DFT results

a Ge vacancy near the interface of pseudomorphic Ge on Si(001), 0.7 Å into the Ge from interface 1, at a site bonded to 2 Ge + 2 Si
functional: TASK
remark: one site in one model; shallow levels aren't counted
stable charge state q for E_F = E_V (Ge): -1 e
q(E_F = E_C), Ge: -2 e

interstitial H near the interface of Al2O3 on Ge(001), 0.7 Å into the amorphous Al2O3 from interface 1, the upper (001) face of Ge against Al2O3, bonded to 1 O at charge +1, bonded to 1 O at charge -1
functional: HISS
remark: one site in one model; shallow levels aren't counted; includes a wider rearrangement of the stack; the H stays a proton, with its electrons on the stack's own atoms; its depth differs with its charge
stable charge state q for E_F = E_V (Ge): 1 e
q(E_F = E_C), Ge: -1 e